{"compound": "orthorhombic ZnSn3O4", "space_group": "Amm2, #38", "method": "r2SCAN", "effective mass of electrons [m_e]": 0.35}